[optB88-vdW] TiSnS4 (C2/m, monoclinic), 2D sheet, 1L: E_vac − E_F = 6.6 eV